DFT results

Compound, Symmetry, Case, Method, Lowest optical phonon frequency at Γ (imaginary shown as negative) [1/cm]
GeSi₃, No. 156, "ε_biax = +2% in the (101̄0) plane, all other strains zero", GFN1-xTB (tight binding), 82.57
rutile SnO2, P42/mnm, -, SevenNet-l3i5 (machine-learned potential), 112.1
AuAg₂AsO₄, No. 121, -, SevenNet-l3i5 (machine-learned potential), -98.63
MgHgZn3S5, R3m, -, PET-MAD-S 1.6 (machine-learned potential), 25.18